First-principles data

Nb8Ru(101) (space group I4/mmm), d_slab = 12.3 Å by r2SCAN+SOC => electron work function 3.62 eV
Co4Ni3(0001) (space group P63/m), d_slab = 7.9 Å by HSE06 hybrid DFT => calculated band gap 0.00 eV
stishovite (silica), (100)-oriented surface, d_slab = 8.4 Å by MACE-MPA-0 (machine-learned potential) => specific surface energy 0.98 J/m^2 [experimental value: SiO2 (amorphous): mean surface energy = 0.259 J/m² (296 K, surface enthalpy, dried precipitated silica gel, heat of solution calorimetry)]
Sc2InN3 (space group C2/c) by GAM => calculated smallest direct gap 1.481 eV
RuAl8 (space group I4/mmm) by r2SCAN-L (remark: doubtful: it includes the strain energy of another functional's geometry) => enthalpy of formation -0.17 eV per atom
FeRhAl2 (space group P4/mmm), (110) surface, 4.1 Å film by MACE-MPA-0 (machine-learned potential) => specific surface energy 1.85 J/m^2
Tl2ZrBr6(110) (space group C2/m), d_slab = 11.9 Å by HSE06 hybrid DFT (remark: doubtful: the cells may differ in a second way, such as a distortion that only some of them made, so their differences needn't come from the stated change) => calculated smallest direct gap 3.844 eV
Ca2Zn3In (space group Cm) by r2SCAN meta-GGA => enthalpy of formation -0.38 eV per atom
Zr8OsRu (space group P-1) by BEEF-vdW => density of states within about 0.4 eV of the Fermi energy 1.111 states/eV per atom, mixing energy relative to Zr4Ru and Zr4Os in the I4/m structure -0.892 meV/atom
Rh2NiIn3(10-10) (space group P-3m1), d_slab = 3.9 Å by DFT (PBEsol) => specific surface energy 1.40 J/m^2
RbBaBr3(100) (space group Pmmn), d_slab = 7.3 Å by vdW-DF3-opt2 => ionization energy 5.60 eV
LiSrZnF6 (space group P312) by r2SCAN+D4+SOC (remark: doubtful: it includes the strain energy of another functional's geometry) => enthalpy of formation -2.95 eV per atom
Ca3ZnAl3Ge2 (space group P31m), Cu substituting for Ge, 1 in 6 by HSE06 hybrid DFT => density of states within about 0.4 eV of the Fermi energy 0.271 states/eV per atom
zircon-type bismuth vanadate, In_{V} defect, 1 out of 6 by optB86b-vdW (remark: doubtful: it includes the strain energy of another functional's geometry) => energy of substitution 7.55 eV
MgRh2In (space group P4/mmm), V_{In}^× defect, 32-atom supercell by DFT (PBEsol) => density of states within about 0.4 eV of the Fermi energy 0.566 states/eV per atom
CsAuTe2Se(010) (space group C2/c), d_slab = 13.2 Å by HSE06 hybrid DFT => mean NN distance 2.825 Å, film thickness measured between the outermost atomic centers 11.92 Å, minimum nearest-neighbour distance 2.585 Å
ordered CdS0.5Se0.5 (space group R3m), O_{i}^× defect, 48-atom supercell by HSE06 hybrid DFT => calculated max. energy gap near E_F 1.512 eV, calculated energy gap between occupied and unoccupied states 1.512 eV
zinc telluride(100) (space group Pmmn), d_slab = 8.6 Å by BEEF-vdW => electron affinity 3.87 eV [experimental value: ZnTe (cubic, F-43m): electron affinity = 3.53 eV (298 K)]
tetragonal silicon disulfide, Se_{Si} defect, 1 out of 8 by HSE03 => calculated energy gap between occupied and unoccupied states 1.213 eV
Ag2Ga2S3Te (space group C2) by DD-r2SCANH => calculated max. energy gap near E_F 2.173 eV, calculated energy gap between occupied and unoccupied states 2.173 eV
BaPdN (space group P42/mmc), O_{N} defect, 1 out of 8 by SevenNet-l3i5 (machine-learned potential) => energy of substitution -2.64 eV
IrRh2Pt (space group P4/mmm), (110) surface, 7.6 Å film by DFT (PBEsol) => density of states within about 0.2 eV of the Fermi energy 1.446 states/eV per atom
CaYZn10 (space group Pmmm), Li_{Zn} defect (site 2 of 5), 1 out of 20 by MS-B86bl (remark: doubtful: it includes the strain energy of another functional's geometry) => energy of substitution 0.06 eV
PdNi2InSb (space group P3m1), neutral Ni-on-Pd antisite, 30-atom cell by HSE06 hybrid DFT => density of states within about 0.4 eV of the Fermi energy 0.380 states/eV per atom
ordered Cd0.25Hg0.75Te (space group I-42m), V_{Hg}^× defect (site 1 of 2), 32-atom supercell by HSE06 hybrid DFT => calculated max. energy gap near E_F 0.469 eV, calculated energy gap between occupied and unoccupied states 0.000 eV
Pb3Sn2HgTe6 (space group P-1) by DFT (PBEsol) => lattice parameter along the a axis 4.460 Å, length of lattice vector b 8.912 Å, lattice parameter c 10.03 Å
IrCoGe2(110) (space group P4/mmm), d_slab = 4.1 Å by DFT (PBEsol) => magnetic moment per atom 0.26 Bohr magnetons per atom
Co2AlSi(110) (space group P4/mmm), d_slab = 15.2 Å by DFT-LDA => density of states within about 0.2 eV of the Fermi energy 0.568 states/eV per atom
Ca2Ni2Zn(100) (space group Immm), d_slab = 4.1 Å by DFT-LDA => electron work function 3.19 eV
SnSb2Te4 (space group R-3m), Cu_{Sn} defect, 1 out of 4 by DFT-LDA (remark: doubtful: it includes the strain energy of another functional's geometry) => energy of substitution 0.98 eV
ordered CaSe0.8Te0.2 (space group I4/m), H_{i}^× defect, 30-atom supercell by r2SCAN+rVV10 => calculated max. energy gap near E_F 1.193 eV, calculated energy gap between occupied and unoccupied states 0.983 eV
ordered HfS0.5Te1.5 (space group C2/m), V_{Hf}^× defect (8-fold site), 36-atom supercell by rVV10 => density of states within about 0.4 eV of the Fermi energy 0.325 states/eV per atom